atomic phosphorus (one atom) on free-standing pristine ML 1H-MoS$_2$, at a site where it displaces an atom of the sheet by r²SCAN+rVV10 (remark: bonds of the sheet break open) -> distance from the midplane of the sheet 1.56 Å, in-plane radial distance r from the defect center 1.77 Å, minimum P(guest)–S(sheet) distance 1.93 Å, minimum P(guest)–Mo(sheet) distance 2.41 Å
Sc single atom + 2 V_Se2 (adjacent columns) in free-standing 1H-MoSe$_2$ monolayer, at the transition state for passing through by r²SCAN+rVV10 -> distance from the sheet's mid-plane 0.65 Å, net atomic charge of Sc from Bader analysis 1.47 e, Hirshfeld spin population of Sc, N↑ − N↓ 0.22 Bohr magnetons, M$_{tot}$ 1 Bohr magnetons, distance of closest approach between Sc and Mo atoms 2.53 Å, distance of closest approach between Sc and Se atoms 2.59 Å
one Ga atom on free-standing monolayer 1T-ZrS2 with two S vacancies, one in each face and as close as they can be, where it lands by r²SCAN+rVV10 (remark: this method missed its lab check) -> distance from the sheet's mid-plane 2.40 Å